Computed values

## InLiTe2 [No. 164], uniaxial [11-20] strain of +1.5%, laterally clamped
hybrid DFT (HSE06) results
theoretical energy gap: 0.76 eV
lab value: unstrained InLiTe2 (tetragonal, I-42d): band gap = 1.5 eV (direct)

## CuZnInSe3 [Cm]
DFT-PBEsol results
K0: 63 GPa

## GaCu7 [No. 225]
HSE12s results
lowest zone-center optical phonon frequency (negative if imaginary): 98.74 cm-1

## CrRb2H5 [No. 123]
DFT (r2SCAN) results
remark: not the ground state
mean atomic volume: 18.1 Å³ per atom

## AlAuSSe [No. 24], lattice parameters set to AgAlSSe values
SG4 results
theoretical lowest direct bandgap: 0.707 eV

## Al2AgO3Br [No. 8]
DFT-PBEsol results
formation energy: -2.01 eV atom⁻¹

## PdK2Se2 [No. 71]
DFT-PBEsol results
density: 4.330 g/cm^3
⟨dNN⟩: 2.818 angstrom
unit-cell parameter a: 3.755 angstrom
b lattice parameter: 7.264 angstrom
length of lattice vector c: 9.633 angstrom
average distance from the Se site to its 2 nearest neighbors: 2.476 angstrom

## NiLa [No. 12]
hybrid DFT (HSE06) results
mean atomic volume: 26.4 Å³ per atom

## HfSn2O4 [No. 135]
hybrid DFT (HSE06) results
formation energy: -2.21 eV atom⁻¹

## SnTlYI6 [No. 149]
r²SCAN+SOC results
mean atomic volume: 45.9 Å³ per atom

## Ta3Cu2 [I4/mmm]
DFT (r2SCAN) results
lowest zone-center optical phonon frequency (negative if imaginary): 98.03 cm-1

## Cu2PtCa [No. 160], lattice parameters set to CaNiCu2 values
HISS results
density of states within about 0.2 eV of the Fermi energy: 0.290 states/eV per atom
average Fermi velocity: 7.986 10⁵ m/s

## Ga4Sn [C2/m]
DFT-PBEsol results
theoretical energy gap: 0.00 eV

## Ti2TaPb [P4/mmm]
TM results
formation energy: -0.11 eV atom⁻¹

## Pb5SnTe6 [No. 162]
GFN1-xTB (tight binding) results
mean atomic volume: 29.3 Å³ per atom

## Pd2Mg [No. 227]
DFT-PBEsol results
direction-averaged Drude plasma frequency: 6.099 eV
⟨ρλ⟩ (orientational average): 8.494 10⁻¹⁶ Ω m²

## CaAu2Si2 [I4/mmm]
DFT (r2SCAN) results
density: 8.637 g/cm^3
⟨dNN⟩: 2.601 angstrom
unit-cell parameter a: 4.332 angstrom
length of lattice vector c: 10.05 angstrom
average distance from the Ca site to its 16 nearest neighbors: 3.295 angstrom
lab value: a = 4.32, c = 10.02 Å (ThCr2Si2 type, single crystal, X-ray diffraction)

## CaO [No. 136]
hybrid DFT (HSE06) results
density: 2.531 g/cm^3
⟨dNN⟩: 2.240 angstrom
unit-cell parameter a: 6.242 angstrom
length of lattice vector c: 3.778 angstrom
average distance from the Ca site to its 4 nearest neighbors: 2.255 angstrom
lab value: CaO (Fm-3m): density = 3.32 g/cm³ (293 K, approximate)

## Cd2P2O7 [No. 12]
DFT (r2SCAN) results
hole effective mass (harmonic mean over directions): 1.470 mₑ

## TlNb8 [No. 69]
SevenNet-l3i5 (machine-learned potential) results
G_Hill: 13.59 GPa
Hill-averaged Young's modulus: 39.68 GPa
Poisson's ratio νH in the Hill approximation: 0.460
vL (polycrystal): 4.444 km/s
transverse acoustic velocity vT in polycrystalline form: 1.210 km/s
Debye temperature ΘD from the average sound velocity: 154.5 K

## Ag3LiCs2F6 [No. 5], lattice parameters set to Cs2Na3LiF6 values
hybrid DFT (HSE06) results
theoretical energy gap: 3.42 eV

## Ti2CAs [No. 194]
SevenNet-0 (machine-learned potential) results
mean atomic volume: 13.5 Å³ per atom

## Ga6P2AsSb3 [No. 156], ε_[0001] = +2.4%, uniaxial
DFT-PBEsol results
strain energy per atom: 5.084 meV per atom
σ (uniaxial, tension positive): 2.745 GPa

## ordered Ga0.75Al0.25P [No. 160], uniaxial [0001] strain of -2.4%, laterally clamped
GFN1-xTB (tight binding) results
strain energy per atom: 5.592 meV per atom
σ (uniaxial, tension positive): -3.443 GPa